DD-PBE0 run on chlorine incorporated in place of oxygen in an amorphous In-Ga-O network (In-to-Ga ratio of 1 to 5), O site with initial bond lengths O–Ga 1.91, 2.06, 2.07 Å and O–In 2.33 Å, Fermi level at the CBM, chemical potentials from ½Cl2 and ½O2 (remark: a learned potential made the glass; not checked against measurements; one site in one model; includes a lasting rearrangement of the glass) finished: formation energy (charge +1) = 2.54 eV, formation energy (charge -1) = 3.09 eV
r²SCAN+rVV10 run on 2H-MoSe2 [P63/mmc], interstitial N finished: Bader charge of the N atom (defect charge +1) = -1.26 e, Bader charge of the N atom (defect charge 0) = -1.27 e, Bader charge of the N atom (defect charge -1) = -1.27 e
LAK ΔSCF on r²SCAN geometries run on amorphous oxide with a metal composition of In:Ga:Zn = 1:3:2, hydroxyl's O at interstitial H (charge +1) (remark: a learned potential made the glass; without the cell's charged background, about 0.2 eV higher per unit of positive charge) finished: core-level O 1s binding-energy shift (relative to its element's mean in the defect-free film, mean over 21 sites) = 1.63 eV, core-level O 1s binding-energy shift (relative to its element's mean in the defect-free film, lowest of 21 sites) = 0.98 eV, core-level O 1s binding-energy shift (relative to its element's mean in the defect-free film, highest of 21 sites) = 2.43 eV, core-level O 1s binding-energy shift (relative to its element's mean in the defect-free film, mean over the 4 sites where it's bonded to 1 In and 1 Ga) = 1.53 eV, core-level O 1s binding-energy shift (relative to its element's mean in the defect-free film, mean over the 3 sites where it's bonded to 1 In, 1 Ga and 1 Zn) = 1.89 eV, core-level O 1s binding-energy shift (relative to its element's mean in the defect-free film, mean over the 3 sites where it's bonded to 1 In and 2 Zn) = 1.39 eV
HSE06 on r²SCAN geometries run on a-InGaZnO4 at a low density of 5.24 g/cm³, O vacancy (charge +1; the missing O was bonded to 2 In and 2 Zn; nearest metals In at 1.8 Å, In at 2.1 Å, Zn at 2.2 Å, Zn at 2.3 Å and Ga at 3.4 Å) (remark: not checked against measurements; a learned potential made the glass; this form is never the stable one in HSE06) finished: standard deviation of the whole ESR pattern from In, Ga and H hyperfine splittings = 350.3 mT, standard deviation of the whole ESR pattern from In, Ga and H hyperfine splittings (without the nucleus that adds most) = 20.3 mT, participation ratio of the spin (as a share of a cell of about 170 atoms) = 0.038
a collision-limit estimate on PBE0-D3(BJ) run on the gas-phase reaction Ge(thd)2 → Ge(thd) + thd, thd: 2,2,6,6-tetramethyl-3,5-heptanedionato (remark: not checked against measurements) finished: log10 of an upper bound on the high-pressure rate constant in s⁻¹ (200 °C) = -17.0, log10 of an upper bound on the high-pressure rate constant in s⁻¹ (300 °C) = -10.2, log10 of an upper bound on the high-pressure rate constant in s⁻¹ (400 °C) = -5.4
PBE0-D3(BJ) run on gaseous Zr(nPr)Cl3 finished: Zr-C distance (centre to ligand) = 2.159 Å, shortest Zr-Cl distance (centre to ligand) = 2.332 Å, longest Zr-Cl distance (centre to ligand) = 2.344 Å, intrinsic atomic orbital charge on the central Zr = 1.28 e, Bader charge on the central Zr = 2.29 e
CCSD(T)//PBE0-D3(BJ) run on gas-phase reaction GaH2(NiPr2) → GaH2(NHiPr) + propene (remark: not checked against measurements) finished: activation enthalpy at 298 K (one step) = 293.3 kJ/mol
rev-vdW-DF2//r²SCAN+rVV10 run on β-Si3N4(0001) with 6.0 NH2 and 6.0 NH per nm², reaction N-H* + MoCl5 → N-MoCl4* + HCl (first ligand exchange), 1.50 nm² cell (remark: not checked against measurements) finished: adsorption energy before reaction (negative if bound) = -1.31 eV, reaction energy (from the separated reactants to the adsorbed products, before desorption) = -0.86 eV
optB88-vdW//rev-vdW-DF2 run on HiPr-amd adsorbed on Co/Si-terminated CoSi(100), HiPr-amd: N,N'-diisopropylacetamidine (remark: the same calculation in rev-vdW-DF2 missed its lab check on binding energies) finished: harmonic free energy of adsorption at 10 Pa (200 °C) = -0.39 eV, harmonic free energy of adsorption at 10 Pa (300 °C) = -0.06 eV, harmonic free energy of adsorption at 10 Pa (400 °C) = 0.27 eV
r²SCAN+rVV10 run on polar orthorhombic ZrO2 (space group Pca2_1) with 6.25% of the cations replaced by Sc and 3.12% of the anions replaced by F, zero stress, single Zr30Sc2O62F2 SQS, single domain, axis 1 ∥ long axis, axis 3 ∥ P (fluorite reference) (remark: not checked against measurements) finished: piezoelectric constant d33 = -2.3 pm/V, piezoelectric constant d31 = -2.5 pm/V, piezoelectric constant d32 = -3.1 pm/V, piezoelectric constant d15 = -3.1 pm/V, piezoelectric constant d24 = 7.7 pm/V, piezoelectric constant d33,f of a clamped film (along c) = -4.05 pm/V
r²SCAN+rVV10//rev-vdW-DF2 run on the reaction SiCl3CH3* → CH3* + SiCl3* on Si-terminated CoSi2(111) (remark: the same calculation in rev-vdW-DF2 missed its lab check; a structure isn't fully relaxed) finished: activation barrier from the adsorbed reactant = 2.05 eV, energy of the transition state relative to the gas-phase reactant = 1.62 eV
PBEsol ΔSCF on HSE06 geometries run on Si3N4 on the polar faces of Al0.25Ga0.75N, N atom (bonded to 1 Al at 1.89 Å and 3 Ga at 1.95 Å; 1.4 Å into the Al0.25Ga0.75N from the interface at the metal face (0001) of Al0.25Ga0.75N) in a stack (remark: atoms' shifts narrowly missed their lab check; one small model of the interface) finished: core-level N 1s binding-energy shift (relative to the mean line inside the Al0.25Ga0.75N) = -0.05 eV, initial-state part of the N 1s shift (relative to the mean line inside the Al0.25Ga0.75N) = -0.05 eV, final-state (screening) part of the N 1s shift (relative to the mean line inside the Al0.25Ga0.75N) = 0.00 eV
rev-vdW-DF2 run on Al(Me-amd)(C2H5)2 on NiAl(110), mixed Al/Ni termination, Me-amd: N,N'-dimethylacetamidinate (remark: this method missed its lab check) finished: adsorption energy (negative if bound) = -1.47 eV, formation energy (against Al(s), CH4(g), NH3(g) and H2(g)) = 4.67 eV
ωB97M-V/SMD//B3LYP-D4 with 12 explicit outer waters run on the aqueous equilibrium [Co(H2O)6]²⁺ + C3H5NO2S²⁻ ⇌ [Co(C3H5NO2S)(H2O)3] + 3 H2O, ligand, in any protonation state: L-cysteinate (remark: this method missed its lab check; the method's mean absolute error on like measurements is 1.8 log units) finished: log10 of the binding constant at 25 °C = 11.9, standard Gibbs energy of reaction at 25 °C = -67.8 kJ/mol
ωB97M-V/SMD//B3LYP-D4 with 12 explicit outer waters run on displacement of one H2O from [Mn(H2O)6]²⁺(aq) by SO4²⁻(aq) to form [Mn(SO4)(H2O)5](aq), ligand, in any protonation state: sulfate (remark: this method missed its lab check; the method's mean absolute error on like measurements is 1.8 log units) finished: log10 of the binding constant at 25 °C = 3.6, standard Gibbs energy of reaction at 25 °C = -20.7 kJ/mol
rev-vdW-DF2 run on Mo(NO) adsorbate on Mo(111) (remark: some starts fell apart, so it may be short-lived) finished: net Bader charge on the adsorbate = -0.82 e, work function change on adsorption (one adsorbate per 1.2 nm²) = 0.31 eV, highest harmonic wavenumber of the adsorbate = 888 cm-1